Simulation summary

HSE06 predicts that FrRb2Br3 [P-3m1] has a calculated bandgap of 5.17 eV.
rev-vdW-DF2 gives Ba3NaP [P6_3/mmc, no. 194] a calculated bandgap of 0.00 eV.
HSE06 predicts that CsKZn2Sb2 [C2/m] has a calculated bandgap of 1.20 eV.
HSE06 gives Ga5Ti2 [P4/mbm, no. 127] a calculated bandgap of 0.00 eV.
HSE06 predicts that In4Rh (001) [P4/mmm, no. 123] (d_slab = 12.0 Å) has a calculated bandgap of 0.00 eV.
HSE03 gives Ga2Mg3Pd3 (001) [Cmcm, no. 63] (d_slab = 19.6 Å) a calculated bandgap of 0.00 eV.
PBEsol predicts that Fe2Mn [Fmmm, no. 69] has a calculated bandgap of 0.00 eV.
WC predicts that VZn8 [I4/mmm, no. 139] has a calculated bandgap of 0.00 eV.
HSE06+D3 gives Hf2Se6Ti [P-31m, no. 162] a calculated bandgap of 0.70 eV.
HSE06 gives Li3OsO4 [C2/m] (remark: not the ground state; doubtful) a calculated bandgap of 0.38 eV.
DD-r2SCANH predicts that Ba2LaO6Ta [C2/m, no. 12] has a calculated bandgap of 5.86 eV.
PBEsol predicts that Cl6Mn2Pb (10-11) [P-31m, no. 162] (d_slab = 12.4 Å) has a calculated bandgap of 1.53 eV.
optB88-vdW gives AuGeP2 (110) [I-42d, no. 122] (d_slab = 5.9 Å) a calculated bandgap of 0.00 eV.
rVV10 gives Mn2CoO6 [P-31m] a calculated bandgap of 0.00 eV.
vdW-DF2 predicts that AgBaLaS3 (010) [P2_1/m, no. 11] (d_slab = 4.2 Å) has a calculated bandgap of 1.91 eV.
HSE06 gives RbCsAu4P2 [F222] a calculated bandgap of 1.76 eV.
HISS gives beta-CN2Sr (10-10) (d_slab = 6.8 Å) a calculated bandgap of 3.28 eV.
HSE12 gives BaGeO3 (100) [P2_12_12_1, no. 19] (d_slab = 4.6 Å) a calculated bandgap of 5.85 eV.
HISS gives GeNb8 (010) [Fmmm, no. 69] (d_slab = 9.7 Å) a calculated bandgap of 0.00 eV.
rev-vdW-DF2 gives La2Mg3Pd2 (100) [C2/m, no. 12] (d_slab = 14.4 Å) a calculated bandgap of 0.00 eV.
HSE06 predicts that AgCu6 (010) [Immm, no. 71] (d_slab = 8.7 Å) has a calculated bandgap of 0.00 eV.
r²SCAN predicts that Al3Ti4 (0001) [P6_3/m, no. 176] (d_slab = 11.2 Å) has a calculated bandgap of 0.00 eV.
optB88-vdW predicts that Y3Ag2Al [C2/m] has a calculated bandgap of 0.00 eV.
r²SCAN gives the (001) surface of ZnVO3 [P-1] (5.0 Å film) a calculated bandgap of 0.94 eV.